Calculated properties

At the r2SCAN+rVV10 level, initially adsorbate-free monoclinic ZrO₂(-111) after uptake of 1.5 HCl per nm² (1.33 nm² cell) shows an energy of the highest occupied electronic state in the slab's upper half, with the vacuum level at zero of -7.13 eV and a local LUMO energy in the slab's upper half (vacuum level as zero) of -2.92 eV. According to HSE06, a pair made of Zn incorporated on the Al sublattice and Zr incorporated on the Al sublattice (Zn(Al)–Zr(Al)) in alpha-alumina (R-3c, No. 167) (charge -1, spin 1/2, about C1 symmetry, nucleus: Al with 6 O at 1.81 to 2.00 Å, 3.29 Å from the atom with the most spin) (remark: the isotropic part lacks core polarization) has a smallest-magnitude principal component of A(²⁷Al) of 14.5 MHz, an intermediate-magnitude principal component of A(²⁷Al) of 15.5 MHz and a principal ²⁷Al hyperfine coupling of largest magnitude of 17.3 MHz. At the PBEsol on HSE06 geometries level, a pair made of Ge incorporated on the La sublattice and Ge incorporated on the La sublattice (Ge(La)–Ge(La)) in hexagonal lanthanum oxide (P-3m1, No. 164) (charge -1, spin 1/2, about C1 symmetry, nucleus: Ge with 3 O at 1.78 to 1.82 Å, part of the defect and with the most spin) (remark: this charge is never the stable one) shows an e²qQ/h of ⁷³Ge of 15.9 MHz and a net spin within the atom's Voronoi cell of 0.451 electrons. At the HSE06 on r2SCAN+rVV10 geometries level, Mg-doped, O-deficient tetragonal ZrO₂ (P42/nmc) with Mg on 6.25% of cation sites and compensating vacancies on 3.12% of O sites (clamped to the polar phase's (001) plane at 0% biaxial strain, in its own lowest orientation, one quasi-random Zr30Mg2O62 cell) (remark: not checked against measurements; the polar phase is strongly distorted) shows a shift of the highest occupied level from its position in the polar Pca2_1 film, using anion alignment of -0.18 eV and a ΔEC relative to the polar Pca21 film (aligned at the anions) of 0.00 eV. At the collision-limit rate theory on ωB97M-V//ωB97X-D3(BJ) level, the gas-phase protolysis HfH3I + H2 → HfH4 + HI (remark: this method missed its lab check on rates; no saddle was found, and the real rate may be far lower) shows an upper-bound log₁₀[k∞(100 °C)/(cm³ molec⁻¹ s⁻¹)] of -35.2, an upper-bound log₁₀[k∞(200 °C)/(cm³ molec⁻¹ s⁻¹)] of -29.6, an upper-bound log₁₀[k∞(300 °C)/(cm³ molec⁻¹ s⁻¹)] of -26.1 and an upper-bound log₁₀[k∞(400 °C)/(cm³ molec⁻¹ s⁻¹)] of -23.5. According to rev-vdW-DF2, an ordered monolayer of the phosphonic acid C4H11O3P (R-PO(OH)2 → RPO3H* + H*, R = butyl, H* on a surface anion) on clean GaN(10-10) surface (3.04 molecules per nm², 1 per cell) (remark: this kind of calculation missed its lab check; such tilts were far too large; protons moved, so the layer isn't quite the equation's product) has an inclination of the molecular tails to the surface normal of 74 degrees. According to rev-vdW-DF2//r2SCAN+rVV10, the etch step (*O)SiF3 + CF2(g) → SiF3-CF2-*O (CF2 inserting into the Si-O back bond; once the site has reacted with 2 HF) on a-SiO₂ with 4.1 F atoms/nm² (at a site with one Si that starts bonded to F at 1.56, F at 1.57, F at 1.57 and O at 1.60 Å, whose 1.60 Å bond breaks, 1.45 nm² cell) (remark: r2SCAN+rVV10 missed its lab check on barriers; one patch of a glass that a learned potential made; one site of one small amorphous model; the surface is metastable, as it has a lower form) has an Ea (from the adsorbed state) of 0.83 eV, a transition state energy ETS referenced to the free reactants of 0.59 eV, a reverse barrier of 1.00 eV and a ΔE‡_overall (maximum of Ej − Ei with state j after state i) of 0.83 eV. At the HSE06 on r2SCAN+rVV10 geometries level, ZB GaN containing 8.33% zinc and 8.33% germanium (cation basis) (stress-free, one quasi-random Ga40Zn4Ge4N48 cell) (remark: this method missed its lab check) shows a computed band gap (counting any defect levels) of 2.5 eV. According to PBEsol + harmonic transition-state theory on rescaled r2SCAN geometries and vibrations, I hopping between interstitial positions in OsAl (Pm-3m, No. 221) (at rest I takes a site of Al and pushes that atom out) (remark: not checked against measurements; the lowest interstitial has a host atom off its site, which may take a high barrier to reach; the small cell strains the interstitial, raising its energy; the small cell strains the saddle, raising its energy; one saddle of the network is mostly a move of host atoms, with an assumed prefactor; most of the impurity would be trapped at vacancies, so a measured diffusivity would be lower; reaching this path from the most stable site may cost more) has a base-10 logarithm of the diffusivity D (m²/s) at 100 °C of -23.9, a base-10 logarithm of the diffusivity D (m²/s) at 400 °C of -16.6, a base-10 logarithm of the diffusivity D (m²/s) at 800 °C of -13.2, an activation energy for diffusion from the Arrhenius slope at 400 °C of 1.22 eV and a log₁₀ of the diffusivity prefactor in m²/s at 400 °C of -7.5. According to rev-vdW-DF2, a Zr monomer on bare RuAl(110) has a nearest Ru neighbor distance at the minimum-energy binding site of 2.40 Å, a Δz from the clean surface's topmost atom, at the most stable binding site of 1.88 Å, a Bader charge at the preferred adsorption site of 0.90 e and a Hirshfeld spin moment (absolute value) of the adsorbed atom at its global-minimum adsorption site of 0.00 Bohr magnetons. According to r2SCAN, GaSb (F-43m) (in tension along [110], other stresses relaxed) has a [001] lateral strain at a longitudinal tensile strain of 25% of -15.2 % and a [001] lateral strain at a longitudinal tensile strain of 27.5% of -18.1 %. According to r2SCAN, Sb substituting for Ta in amorphous Ta₃₉Al₁₄N₄₇ (mean over sites) (remark: not checked against measurements; a learned potential made the glass; some hops don't start from their lowest state; sites were chosen for an easy hop of the host's atom) has a ΔE‡ for the hop into a neighboring Ta vacancy of 1.15 eV. According to HSE06, Mn incorporated on the Ti sublattice (Mn(Ti)) in anatase titanium dioxide (I4₁/amd, No. 141) (charge -2, spin 5/2, about D2d symmetry, nucleus: Mn with 6 O at 2.05 to 2.19 Å, part of the defect and with the most spin) (remark: transition-metal guests' couplings missed their lab check; the orbital term is left out, and may be large) has a smallest-magnitude principal value of the ⁵⁵Mn hyperfine tensor of -158 MHz, a ⁵⁵Mn principal HFCC Aii (intermediate in magnitude) of -159 MHz, a strongest principal component of the manganese-55 hyperfine interaction of -159 MHz and a core-polarisation part of the ⁵⁵Mn Fermi contact term of -233 MHz. At the DD-r2SCAN level, a pair made of substitutional S and substitutional Se (S(Si)–Se(Si)) in silicon-I (net spin 1 μB at charge +1 and 0 μB at charge 0) (remark: depends on the cell's size; such barriers missed their lab check, and real ones can be far lower) shows a Marcus barrier for electron capture in charge state +1 of 0.43 eV. Measurements on NaCl (Fm-3m) find a = 5.64 Å (cubic). At the RPBE level, NaCl (Fm-3m) shows a lattice constant a of 5.849 Å. At the HSE06 level, O interstitial in 4:1:1 (In:Ga:Zn) amorphous In-Ga-Zn oxide (at a site where it rests at charge 0 as a peroxide ion, with O bonded to Zn at 2.01 Å, In at 2.21 Å, In at 2.65 Å, and O bonded to In at 2.20 Å, In at 2.26 Å, Fermi level at the conduction band minimum, against ½O2) (remark: a learned potential made the glass; not checked against measurements, and a related check on crystals missed; one site in one model) shows a formation energy of the defect in the -2 charge state of -0.61 eV.